CdAlAsTe (R3m) / r2SCAN / ρ_calc: 5.028 g/cm^3 / avg. NN distance r_NN: 2.581 Å / unit cell dimension a: 4.237 Å / length of lattice vector c: 21.79 Å / avg. NN distance at the As site (4 neighbors): 2.554 Å
ScInGa2N4 (I-4), on the lattice of YInGa2N4 / optB88-vdW / calculated bandgap energy: 1.5 eV
MnLiCsTe₂ (#119), biaxial ε_∥ = -0.8%, (001) plane / HSEsol (remark: not the ground state; without LO-TO splitting) / maximum zone-center phonon frequency (no LO-TO splitting): 324 cm-1
PdCu₅Ir₄ (#10) / LDA / average volume per atom: 13 A^3/atom
AlRuY₂ (#123) / HSE06 / bulk modulus K: 86 GPa
Y₂Ba₂O₅ (#12) / DD-r²SCANH / calculated bandgap energy: 5.2 eV
Mg4CdTe5 (I-4m2) / LDA / hole effective mass m_h* harmonically averaged over directions: 0.365 m_e
NbTiC₂ (#187) / MACE-MPA-0 (machine-learned potential) / bulk modulus K: 222 GPa
dhcp Pd, under uniaxial strain of -0.8% in the [112̄0] direction / PBEsol (remark: without LO-TO splitting) / maximum zone-center phonon frequency (no LO-TO splitting): 230 cm-1
Pd₂V₃ (#139) / PET-MAD-S 1.6 (machine-learned potential) / elastic tensor component C44: 66.07 GPa / VRH Poisson's ratio: 0.354 / polycrystalline longitudinal elastic wave velocity v_l: 5.233 km/s / polycrystalline shear wave velocity: 2.490 km/s / elastic Debye temperature θ_D: 346.6 K
Nb₂Ta₄C₃ (#156) / PET-OMAD-S (machine-learned potential) / shear modulus (VRH average): 95.08 GPa / Hill-averaged Young's modulus: 248.9 GPa / elastic tensor component C11: 396.9 GPa / elastic tensor component C12: 112.0 GPa / elastic tensor component C13: 137.2 GPa / elastic tensor component C33: 387.1 GPa
TiHf₂S₅Se (#8), +4.5% [100] uniaxial strain, lateral dimensions fixed / r²SCAN+D3(BJ) (remark: without LO-TO splitting) / maximum zone-center phonon frequency (no LO-TO splitting): 341 cm-1